* orthorhombic BiSc2SbO8 in No. 65: DFT (r2SCAN) (remark: without LO-TO splitting) highest-frequency Γ mode without LO–TO splitting 739 cm^-1
* NH4In(HPO3)2 in P63mc, holes: r²SCAN + SOC absolute Seebeck coefficient S(T = 900 K) at doping level N = 1e+18 cm⁻³ 734 uV/K, absolute Seebeck coefficient S(T = 900 K) at doping level N = 1e+19 cm⁻³ 536 uV/K, absolute Seebeck coefficient S(T = 900 K) at doping level N = 1e+20 cm⁻³ 337 uV/K, absolute Seebeck coefficient S(T = 900 K) at doping level N = 1e+21 cm⁻³ 140 uV/K
* Ba4CoTaO8 in Cmmm: r²SCAN+U volume 15.8 Å³ per atom
* LiGeBO4 in I-4: DFT (r2SCAN) lattice vibrational free energy at 50 K 98 meV/atom, lattice vibrational free energy at 100 K 98 meV/atom, lattice vibrational free energy at 200 K 93 meV/atom, lattice vibrational free energy at 298 K 83 meV/atom, lattice vibrational free energy at 600 K 22 meV/atom, lattice vibrational free energy at 1000 K -110 meV/atom
* trigonal BiMgIO6 in No. 149, at a temperature of 300 K: DFT (r2SCAN) κL,a 5.1 W/(m K), b-axis lattice thermal conductivity 5.1 W/(m K), lattice thermal conductivity along the c axis 4.6 W/(m K)
* rhombohedral BaSrTeSe in No. 160: r²SCAN+rVV10 and r²SCAN Fröhlich polaron constant α of conduction electrons 1.72, electron polaron stabilization energy 37 meV, conduction-band polaron mass 0.56 m0, hole Fröhlich coupling constant 2.07, hole-polaron binding energy Eb 45 meV, effective mass of the hole polaron 1.0 m0
* orthorhombic NaTa3N5 in No. 63: r²SCAN + SOC (remark: The undoped crystal's own electrons and holes change the coefficient by 10 μV/K or more up to 10²¹ per cm³ at 300 K, up to 10²¹ at 600 K and up to 10²¹ at 900 K, and the second set's often at heavier doping and lower temperature too. Those values hang on the overlap, and on giving electrons and holes the same relaxation time. r2SCAN can close a real gap. HSE06 gives these bands no gap) intrinsic Seebeck coefficient along the a axis at 300 K 15 uV/K, intrinsic Seebeck coefficient along the a axis at 600 K 27 uV/K, intrinsic Seebeck coefficient along the a axis at 900 K 32 uV/K, Seebeck coefficient Sb of the undoped material at 300 K -2 uV/K, Seebeck coefficient Sb of the undoped material at 600 K -3 uV/K, Seebeck coefficient Sb of the undoped material at 900 K -5 uV/K
* cubic strontium indate in No. 227: DFT (r2SCAN) average on-site IFC (Sr) 162 N/m, average on-site IFC (In) 241 N/m, average on-site IFC (O) 160 N/m
* arsenopyrite-type RuSbTe in No. 14: HSE06 + SOC intrinsic Seebeck coefficient at 600 K 394 uV/K, intrinsic Seebeck coefficient at 900 K 225 uV/K
* rhombohedral ZnAlAsS in No. 160: r²SCAN + SOC intrinsic Seebeck coefficient along the a axis at 900 K -334 uV/K, Seebeck tensor component Scc at 900 K without doping -952 uV/K
* orthorhombic Ga5P3Te2S in No. 25: DFT (r2SCAN) electronic contribution to the dielectric constant 9.14, ionic dielectric constant 2.77, index of refraction (n) 3.02, double refraction 0.060, reflectivity below the band gap 0.253, electronic polarizability 45.3 Å³ per formula unit
* hexagonal Ca3SbBO3 in No. 194: DFT (r2SCAN) static k value 12.5
* Ca2BN2H in Pnma, holes: HSE06 + SOC absolute Seebeck coefficient S(T = 300 K) at doping level N = 1e+18 cm⁻³ 532 uV/K, absolute Seebeck coefficient S(T = 300 K) at doping level N = 1e+19 cm⁻³ 337 uV/K, absolute Seebeck coefficient S(T = 300 K) at doping level N = 1e+20 cm⁻³ 172 uV/K, absolute Seebeck coefficient S(T = 300 K) at doping level N = 1e+21 cm⁻³ 90 uV/K
* orthorhombic Ag2GeTeS2 in No. 44: r²SCAN + SOC (remark: The undoped crystal's own electrons and holes change the coefficient by 10 μV/K or more up to 10¹⁸ per cm³ at 600 K and up to 10¹⁹ at 900 K, and the second set's often at heavier doping and lower temperature too. Those values, of which some even have their sign reversed, hang on the gap, and on giving electrons and holes the same relaxation time. r2SCAN usually makes a gap too narrow. HSE06 gives these bands a gap of 0.97 eV) S_undoped(300 K) with DOS scattering -690 uV/K, S_undoped(600 K) with DOS scattering -346 uV/K, S_undoped(900 K) with DOS scattering -232 uV/K
* monoclinic Cu2Ga2Te3S in No. 5: r²SCAN + SOC (remark: The undoped crystal's own electrons and holes change the coefficient by 10 μV/K or more up to 10¹⁸ per cm³ at 900 K, and the second set's often at heavier doping and lower temperature too. Those values hang on the gap, and on giving electrons and holes the same relaxation time. r2SCAN usually makes a gap too narrow. HSE06 gives these bands a gap of 1.36 eV) relaxation-time-normalized electrical conductivity of the undoped crystal at 600 K 0.0023 ×10¹⁸ per Ω m s, relaxation-time-normalized electrical conductivity of the undoped crystal at 900 K 0.053 ×10¹⁸ per Ω m s
* orthorhombic zinc germanium nitride: DFT (r2SCAN) VBM shift per unit temperature at 300 K excluding lattice expansion 0.13 meV/K, VBM ZPR (fixed lattice) 109 meV, phonon-induced shift of the valence band top at T = 300 K in a fixed cell 131 meV
* monoclinic YBS3 in No. 14, electron carriers: HSE06 + SOC absolute Seebeck coefficient S(T = 300 K) at doping level N = 1e+18 cm⁻³ -544 uV/K, absolute Seebeck coefficient S(T = 300 K) at doping level N = 1e+19 cm⁻³ -348 uV/K, absolute Seebeck coefficient S(T = 300 K) at doping level N = 1e+20 cm⁻³ -174 uV/K, absolute Seebeck coefficient S(T = 300 K) at doping level N = 1e+21 cm⁻³ -75 uV/K
* trigonal CaMg(SO4)2 in No. 164: DFT (r2SCAN) (remark: has imaginary modes) electronic contribution to the dielectric constant 2.49, index of refraction (n) 1.58, double refraction 0.035, reflectivity below the band gap 0.050, electronic polarizability 11.7 Å³ per formula unit, largest ωLO among the polar modes 1251 cm^-1
* tetragonal TmBi2O4Br in No. 123, electron carriers: r²SCAN + SOC absolute Seebeck coefficient S(T = 900 K) at doping level N = 1e+18 cm⁻³ -485 uV/K, absolute Seebeck coefficient S(T = 900 K) at doping level N = 1e+19 cm⁻³ -290 uV/K, absolute Seebeck coefficient S(T = 900 K) at doping level N = 1e+20 cm⁻³ -120 uV/K
* chalcopyrite AgAlS2 in I-42d, holes: r²SCAN + SOC maximum PF/τ at 300 K 30 ×10¹⁰ W/(m K² s), maximum PF/τ at 600 K 37 ×10¹⁰ W/(m K² s), maximum PF/τ at 900 K 36 ×10¹⁰ W/(m K² s)
* Ba2InSbO6 in Fm-3m, at 300 K: DFT (r2SCAN) cubic force at classical thermal amplitudes (% of harmonic) 16, four-phonon share of heat-carrying phonon scattering in per cent 19, wave-like tunneling share of κL in percent 7
* pyrochlore erbium ruthenate, at a temperature of 300 K: DFT (r2SCAN) lattice thermal conductivity κL 4.4 W/(m K), monoisotopic lattice thermal conductivity 4.4 W/(m K), κ_lat (grain size 100 nm) 2.7 W/(m K), lattice component of thermal diffusivity 1.6 mm²/s, CV 2.75 MJ/(m³ K), Cv-weighted anharmonic phonon linewidth as % of frequency 3.2
* monoclinic AgMnF4 in No. 14: r²SCAN+U volume 13.0 Å³ per atom
* monoclinic CdAl4O7 in No. 15: DFT (r2SCAN) shortest Al–O distance 1.73 Å, shortest Cd–O distance 2.25 Å
* monoclinic Y2ScAlO6 in No. 14, at a temperature of 300 K: DFT (r2SCAN) cutoff frequency for 50% of the phonon heat transport in 100 nm grains 94 cm^-1, cutoff frequency for 90% of the phonon heat transport in 100 nm grains 318 cm^-1
* hexagonal silica in No. 182, hole-type charge carriers: HSE06 + SOC absolute Seebeck coefficient S(T = 600 K) at doping level N = 1e+18 cm⁻³ 792 uV/K, absolute Seebeck coefficient S(T = 600 K) at doping level N = 1e+19 cm⁻³ 594 uV/K, absolute Seebeck coefficient S(T = 600 K) at doping level N = 1e+20 cm⁻³ 397 uV/K, absolute Seebeck coefficient S(T = 600 K) at doping level N = 1e+21 cm⁻³ 205 uV/K
* orthorhombic MgMnHfSe4 in No. 74: DFT (r2SCAN) Mg root mean square displacement (1D RMSD) at 0 K 0.060 Å, Mn root mean square displacement (1D RMSD) at 0 K 0.056 Å, Hf root mean square displacement (1D RMSD) at 0 K 0.037 Å, Se root mean square displacement (1D RMSD) at 0 K 0.044 Å
* chalcopyrite Ga2AsP in I-42d: DFT (r2SCAN) formation energy -0.49 eV per atom
* cubic potassium hexahydro-closo-hexaborate in No. 225, hole-type charge carriers: r²SCAN + SOC (remark: The holes are so heavy that they may hop rather than move in bands, which the calculation assumes) absolute Seebeck coefficient S(T = 600 K) at doping level N = 1e+18 cm⁻³ 862 uV/K, absolute Seebeck coefficient S(T = 600 K) at doping level N = 1e+19 cm⁻³ 664 uV/K, absolute Seebeck coefficient S(T = 600 K) at doping level N = 1e+20 cm⁻³ 466 uV/K, absolute Seebeck coefficient S(T = 600 K) at doping level N = 1e+21 cm⁻³ 267 uV/K
* tetragonal CaAu2O4 in No. 88, electron carriers: r²SCAN + SOC absolute Seebeck coefficient S(T = 900 K) at doping level N = 1e+18 cm⁻³ -746 uV/K, absolute Seebeck coefficient S(T = 900 K) at doping level N = 1e+19 cm⁻³ -548 uV/K, absolute Seebeck coefficient S(T = 900 K) at doping level N = 1e+20 cm⁻³ -350 uV/K, absolute Seebeck coefficient S(T = 900 K) at doping level N = 1e+21 cm⁻³ -156 uV/K
* CoSb2-type rhodium diphosphide, at a temperature of 300 K: DFT (r2SCAN) cutoff frequency for 50% of the phonon heat transport in 100 nm grains 132 cm^-1, cutoff frequency for 90% of the phonon heat transport in 100 nm grains 233 cm^-1
* tetragonal ordered Sr0.8Ca0.2S in No. 139, electron carriers: HSE06 + SOC absolute Seebeck coefficient S(T = 300 K) at doping level N = 1e+18 cm⁻³ -497 uV/K, absolute Seebeck coefficient S(T = 300 K) at doping level N = 1e+19 cm⁻³ -301 uV/K, absolute Seebeck coefficient S(T = 300 K) at doping level N = 1e+20 cm⁻³ -120 uV/K, absolute Seebeck coefficient S(T = 300 K) at doping level N = 1e+21 cm⁻³ -29 uV/K